DFT results

HfZrSe2H4 (space group Pm) | r2SCAN0 (remark: doubtful: it includes the strain energy of another functional's geometry) | enthalpy of mixing ΔH_mix from the R3m end members HfSeH2 and ZrSeH2: -0.465 meV/atom
HfZr3Se4H8 (space group R3m) | r2SCAN0 (remark: doubtful: it includes the strain energy of another functional's geometry) | enthalpy of mixing ΔH_mix from the R3m end members HfSeH2 and ZrSeH2: -0.353 meV/atom